DD-r²SCAN predicts that a tellurium dopant on an oxygen site in β-Ga2O3 (space group C2/m) (on the O site with 3 Ga neighbours at a mean 1.91 Å, net spin 1 μB at charge +5 and 0 μB at charge +4) (remark: it has rearranged away from the named sites; one charge is never the lowest (negative U); the same atoms are lower as another defect; an unsure charge correction; such values missed their lab check) has a vertical emission energy for recombination of a conduction band electron with the defect in charge state +5 of 2.38 eV and a vertical optical ionization energy, electron to the conduction band, initial charge state +4 of 5.16 eV. DD-r²SCAN predicts that platinum at an interstitial site in alpha-quartz SiO2 (space group P3_221) (net spin 1 μB at charge -1 and 0 μB at charge -2, in a metastable form at charge -2) (remark: one charge is never the lowest (negative U); such values missed their lab check) has a vertical emission energy for recombination of a conduction band electron with the defect in charge state -1 of 0.40 eV, a vertical optical ionization energy, electron to the conduction band, initial charge state -2 of 3.88 eV, a vertical PL energy, valence band hole captured by the defect at q = -2 of 6.70 eV and a vertical optical transition energy for hole ionization at q = -1 of 10.18 eV. HISS predicts that silver at an interstitial site in monoclinic HfO2 (space group P2_1/c) (net spin 0 μB at charge +1 and 1 μB at charge 0) (remark: one charge is never the lowest (negative U); the host also self-traps holes; such values missed their lab check) has a vertical PL energy, valence band hole captured by the defect at q = 0 of 4.60 eV. DD-r²SCAN predicts that a sulfur dopant on an oxygen site in sapphire (Al2O3) (net spin 0 μB at charge +2 and 1 μB at charge +1) (remark: one charge is never the lowest (negative U); a lower electronic state was found; such values missed their lab check) has a vertical emission energy for recombination of a conduction band electron with the defect in charge state +2 of 3.68 eV, a vertical optical ionization energy, electron to the conduction band, initial charge state +1 of 10.09 eV, a vertical PL energy, valence band hole captured by the defect at q = +1 of 0.06 eV and a vertical optical transition energy for hole ionization at q = +2 of 6.47 eV. HISS predicts that Re on Si's site in 4H-SiC (space group P63mc) (on the hexagonal site of Si, net spin 1 μB at charge 0 and 0 μB at charge -1) (remark: such values missed their lab check) has a vertical emission energy for recombination of a conduction band electron with the defect in charge state 0 of 0.39 eV, a vertical optical ionization energy, electron to the conduction band, initial charge state -1 of 0.91 eV, a vertical PL energy, valence band hole captured by the defect at q = -1 of 2.77 eV and a vertical optical transition energy for hole ionization at q = 0 of 3.30 eV. r²SCAN predicts that a tungsten dopant on a hafnium site in ordered Hf0.5Zr0.5O2 (space group Pc) (net spin 1 μB at charge -3 and 0 μB at charge -4) (remark: a lower electronic state was found; one charge would lose its carrier to a band; the host also self-traps holes; such energies were too low in their lab check) has a vertical PL energy, valence band hole captured by the defect at q = -4 of 3.46 eV. HISS gives substitutional scandium in diamond cubic Si (net spin 0 μB at charge +1 and 1 μB at charge 0, in a metastable form at charge +1) (remark: such values missed their lab check) a vertical emission energy for recombination of a conduction band electron with the defect in charge state +1 of 1.16 eV and a vertical optical transition energy for hole ionization at q = +1 of 0.26 eV. DD-r²SCAN predicts that a molybdenum dopant on a zirconium site in monoclinic ZrO2 (net spin 2 μB at charge 0 and 3 μB at charge -1) (remark: such values missed their lab check) has a vertical emission energy for recombination of a conduction band electron with the defect in charge state 0 of 0.43 eV and a vertical optical ionization energy, electron to the conduction band, initial charge state -1 of 3.16 eV. HSE06 gives manganese at an interstitial site in zinc blende Si0.5Ge0.5 (an ordered alloy, net spin 5 μB at charge +2 and 4 μB at charge +1) (remark: such energies were too low in their lab check) a vertical emission energy for recombination of a conduction band electron with the defect in charge state +2 of 0.63 eV, a vertical optical ionization energy, electron to the conduction band, initial charge state +1 of 0.82 eV, a vertical PL energy, valence band hole captured by the defect at q = +1 of 0.28 eV and a vertical optical transition energy for hole ionization at q = +2 of 0.46 eV. HSE06 gives Li on Zn's site next to a vacancy of In in InGaZnO4 (space group P2/m) (with its cations ordered, on the In site with 6 O neighbours at a mean 2.19 Å, net spin 3 μB at charge +1 and 2 μB at charge 0) (remark: the same atoms are lower as another defect; such energies were too low in their lab check) a vertical emission energy for recombination of a conduction band electron with the defect in charge state +1 of 1.36 eV and a vertical optical transition energy for hole ionization at q = +1 of 1.66 eV. HISS gives rhodium at an interstitial site in beta-Si3N4 (net spin 2 μB at charge +1 and 1 μB at charge 0) (remark: such values missed their lab check) a vertical emission energy for recombination of a conduction band electron with the defect in charge state +1 of 1.97 eV, a vertical optical ionization energy, electron to the conduction band, initial charge state 0 of 3.64 eV, a vertical PL energy, valence band hole captured by the defect at q = 0 of 2.98 eV and a vertical optical transition energy for hole ionization at q = +1 of 4.66 eV. HISS gives a scandium dopant on an indium site in cubic In2O3 (on the In site with 6 O neighbours at a mean 2.19 Å, net spin 1 μB at charge +1 and 0 μB at charge 0) (remark: such values missed their lab check) a vertical emission energy for recombination of a conduction band electron with the defect in charge state +1 of 1.48 eV. HISS predicts that iridium at an interstitial site in zinc blende GaAs (space group F-43m) (net spin 1 μB at charge +2 and 2 μB at charge +1) (remark: the spin is unsure; such values missed their lab check) has a vertical emission energy for recombination of a conduction band electron with the defect in charge state +2 of 1.42 eV, a vertical optical ionization energy, electron to the conduction band, initial charge state +1 of 1.69 eV and a vertical optical transition energy for hole ionization at q = +2 of 0.30 eV. HISS predicts that C on Ge's site next to a vacancy of Ge in diamond-cubic Ge (space group Fd-3m) (net spin 0 μB at charge 0 and 1 μB at charge -1) (remark: the spin is unsure; may be a broken-symmetry spin state; such values missed their lab check) has a vertical emission energy for recombination of a conduction band electron with the defect in charge state 0 of 0.58 eV, a vertical optical ionization energy, electron to the conduction band, initial charge state -1 of 0.88 eV, a vertical PL energy, valence band hole captured by the defect at q = -1 of 0.18 eV and a vertical optical transition energy for hole ionization at q = 0 of 0.49 eV. HSE06 predicts that a gallium vacancy defect adjacent to hydrogen at an interstitial site in alpha-GaN (net spin 2 μB at charge 0 and 1 μB at charge -1) (remark: the spin is unsure; such energies were too low in their lab check) has a vertical emission energy for recombination of a conduction band electron with the defect in charge state 0 of 1.34 eV, a vertical optical ionization energy, electron to the conduction band, initial charge state -1 of 2.41 eV, a vertical PL energy, valence band hole captured by the defect at q = -1 of 0.81 eV and a vertical optical transition energy for hole ionization at q = 0 of 1.87 eV. r²SCAN gives a carbon dopant on a nitrogen site in w-AlN (net spin 2 μB at charge +1 and 1 μB at charge 0) (remark: such energies were too low in their lab check) a vertical emission energy for recombination of a conduction band electron with the defect in charge state +1 of 3.97 eV and a vertical optical transition energy for hole ionization at q = +1 of 0.94 eV. HSE06 gives a palladium dopant on a zinc site in zincite (ZnO) (net spin 2 μB at charge +2 and 3 μB at charge +1) (remark: a lower electronic state was found; such energies were too low in their lab check) a vertical emission energy for recombination of a conduction band electron with the defect in charge state +2 of 0.79 eV and a vertical optical transition energy for hole ionization at q = +2 of 1.76 eV.